Simulation summary

Crystal	System	Theory	Result
scheelite WCaO4	Nb_{W}, on 1 of 4 sublattice sites	PBE	cell parameter a 5.321 Å; length of lattice vector c 11.45 Å; ⟨dNN⟩ (dopant site, 4-fold coordination) 1.874 Å; lattice volume change on a per-atom basis -0.426 %
VO2	(100) slab, thickness ~9 Å, S replacing the outermost O atoms	RPBE	magnetic moment 0.33 Bohr magnetons per atom